crystal, system, method, remark, "core-level Mo 3d5/2 binding-energy shift (relative to Mo bonded to O and 4 Cl in gaseous MoOCl4, after adding the adsorbate-free surface's work function) [eV]"
clean (0001) surface of ruthenium, "Mo atom (in ClMoO; bonded to O and Cl, and to 2 Ru of the surface) of reacted MoOCl4 (split into ClMoO (on Ru) and 3 × Cl (on Ru)), coverage 0.99 per nm²", RPBE ΔSCF on r²SCAN+rVV10 geometries, not checked against measurements; other products may be lower; less sure for a transition metal in a compound, -6.17